Calculated properties

compound  symmetry  theory  result
ZrNb2C3  P63/mmc  DFT-r2SCAN  superconducting gap variation across the Fermi surface (r2SCAN, SOC-corrected where applicable) 50 %; London penetration depth λL in the clean limit 62 nm; ξ_clean (r²SCAN, incl. spin-orbit coupling correction, if any) 82 nm; r2SCAN λ⟨ω²⟩ with spin-orbit correction where applied 1144 meV²; r2SCAN logarithmically averaged phonon energy ħω_log, with the spin-orbit coupling correction if any 33.1 meV
Ca4ZnSi7  Fmm2  DFT-r2SCAN  superconducting gap variation across the Fermi surface (r2SCAN, SOC-corrected where applicable) 56 %; defect-free London length λL calculated with r2SCAN, including the spin-orbit correction if any 65 nm; ξ_clean (r²SCAN, incl. spin-orbit coupling correction, if any) 47 nm; r2SCAN λ⟨ω²⟩ with spin-orbit correction where applied 408 meV²; r2SCAN logarithmically averaged phonon energy ħω_log, with the spin-orbit coupling correction if any 13.4 meV
ordered YSe0.75S0.25  Cmmm  DFT-r2SCAN  superconducting gap variation across the Fermi surface (r2SCAN, SOC-corrected where applicable) 76 %; defect-free London length λL calculated with r2SCAN, including the spin-orbit correction if any 65 nm; ξ_clean (r²SCAN, incl. spin-orbit coupling correction, if any) 537 nm; r2SCAN λ⟨ω²⟩ with spin-orbit correction where applied 123 meV²; r2SCAN logarithmically averaged phonon energy ħω_log, with the spin-orbit coupling correction if any 12.9 meV
Zr4Nb4Ni  Cmc21  DFT-r2SCAN  superconducting gap variation across the Fermi surface (r2SCAN, SOC-corrected where applicable) 31 %; defect-free London length λL calculated with r2SCAN, including the spin-orbit correction if any 94 nm; intrinsic coherence length ξ0 17 nm; r2SCAN λ⟨ω²⟩ with spin-orbit correction where applied 226 meV²; r2SCAN logarithmically averaged phonon energy ħω_log, with the spin-orbit coupling correction if any 11.9 meV
Ti8CN7  Fm-3m  DFT-r2SCAN  superconducting gap variation across the Fermi surface (r2SCAN, SOC-corrected where applicable) 39 %; defect-free London length λL calculated with r2SCAN, including the spin-orbit correction if any 42 nm; ξ_clean (r²SCAN, incl. spin-orbit coupling correction, if any) 66 nm; r2SCAN λ⟨ω²⟩ with spin-orbit correction where applied 1225 meV²; r2SCAN logarithmically averaged phonon energy ħω_log, with the spin-orbit coupling correction if any 35.8 meV
Ti4SiN3  P63/mmc  DFT-r2SCAN  superconducting gap variation across the Fermi surface (r2SCAN, SOC-corrected where applicable) 43 %; defect-free London length λL calculated with r2SCAN, including the spin-orbit correction if any 58 nm; intrinsic coherence length ξ0 54 nm; r2SCAN λ⟨ω²⟩ with spin-orbit correction where applied 1069 meV²; r2SCAN logarithmically averaged phonon energy ħω_log, with the spin-orbit coupling correction if any 32.0 meV
V3BN  Pnma  DFT-r2SCAN  superconducting gap variation across the Fermi surface (r2SCAN, SOC-corrected where applicable) 50 %; defect-free London length λL calculated with r2SCAN, including the spin-orbit correction if any 72 nm; ξ_clean (r²SCAN, incl. spin-orbit coupling correction, if any) 191 nm; r2SCAN λ⟨ω²⟩ with spin-orbit correction where applied 791 meV²; Allen–Dynes logarithmic average frequency 34.5 meV
α-Ti  -  DFT-r2SCAN  superconducting gap variation across the Fermi surface (r2SCAN, SOC-corrected where applicable) 63 %; defect-free London length λL calculated with r2SCAN, including the spin-orbit correction if any 63 nm; ξ_clean (r²SCAN, incl. spin-orbit coupling correction, if any) 148 nm; r2SCAN λ⟨ω²⟩ with spin-orbit correction where applied 229 meV²; Allen–Dynes logarithmic average frequency 16.8 meV
TiNb2  P-3m1  DFT-r2SCAN  superconducting gap variation across the Fermi surface (r2SCAN, SOC-corrected where applicable) 20 %; defect-free London length λL calculated with r2SCAN, including the spin-orbit correction if any 63 nm; ξ_clean (r²SCAN, incl. spin-orbit coupling correction, if any) 17 nm; r2SCAN λ⟨ω²⟩ with spin-orbit correction where applied 303 meV²; r2SCAN logarithmically averaged phonon energy ħω_log, with the spin-orbit coupling correction if any 14.2 meV
rock-salt InAs  Fm-3m  DFT-r2SCAN  superconducting gap variation across the Fermi surface (r2SCAN, SOC-corrected where applicable) 55 %; defect-free London length λL calculated with r2SCAN, including the spin-orbit correction if any 42 nm; ξ_clean (r²SCAN, incl. spin-orbit coupling correction, if any) 60 nm; r2SCAN λ⟨ω²⟩ with spin-orbit correction where applied 147 meV²; r2SCAN logarithmically averaged phonon energy ħω_log, with the spin-orbit coupling correction if any 9.7 meV; depairing current density Jd of the defect-free crystal 94 MA/cm²
A7 P  R-3m  DFT-r2SCAN  superconducting gap variation across the Fermi surface (r2SCAN, SOC-corrected where applicable) 119 %; defect-free London length λL calculated with r2SCAN, including the spin-orbit correction if any 76 nm; ξ_clean (r²SCAN, incl. spin-orbit coupling correction, if any) 636 nm; r2SCAN λ⟨ω²⟩ with spin-orbit correction where applied 367 meV²; r2SCAN logarithmically averaged phonon energy ħω_log, with the spin-orbit coupling correction if any 21.1 meV
Mo3Tc2Si3  Fmmm  DFT-r2SCAN  superconducting gap variation across the Fermi surface (r2SCAN, SOC-corrected where applicable) 40 %; defect-free London length λL calculated with r2SCAN, including the spin-orbit correction if any 97 nm; ξ_clean (r²SCAN, incl. spin-orbit coupling correction, if any) 20 nm; r2SCAN λ⟨ω²⟩ with spin-orbit correction where applied 392 meV²; r2SCAN logarithmically averaged phonon energy ħω_log, with the spin-orbit coupling correction if any 17.8 meV
Ti4NbC3N2  I4/mmm  DFT-r2SCAN  superconducting gap variation across the Fermi surface (r2SCAN, SOC-corrected where applicable) 68 %; defect-free London length λL calculated with r2SCAN, including the spin-orbit correction if any 41 nm; ξ_clean (r²SCAN, incl. spin-orbit coupling correction, if any) 67 nm; r2SCAN λ⟨ω²⟩ with spin-orbit correction where applied 1335 meV²; Allen–Dynes logarithmic average frequency 34.8 meV
AlB2-type NbB2  P6/mmm  DFT-r2SCAN  superconducting gap variation across the Fermi surface (r2SCAN, SOC-corrected where applicable) 50 %; defect-free London length λL calculated with r2SCAN, including the spin-orbit correction if any 31 nm; ξ_clean (r²SCAN, incl. spin-orbit coupling correction, if any) 53 nm; r2SCAN λ⟨ω²⟩ with spin-orbit correction where applied 1533 meV²; r2SCAN logarithmically averaged phonon energy ħω_log, with the spin-orbit coupling correction if any 30.1 meV
YTcRu  Cmcm  DFT-r2SCAN  superconducting gap variation across the Fermi surface (r2SCAN, SOC-corrected where applicable) 57 %; defect-free London length λL calculated with r2SCAN, including the spin-orbit correction if any 62 nm; ξ_clean (r²SCAN, incl. spin-orbit coupling correction, if any) 163 nm; r2SCAN λ⟨ω²⟩ with spin-orbit correction where applied 158 meV²; r2SCAN logarithmically averaged phonon energy ħω_log, with the spin-orbit coupling correction if any 13.9 meV